r²SCAN run on KCu3Se2 (space group C2/m) finished: bulk modulus = 43 GPa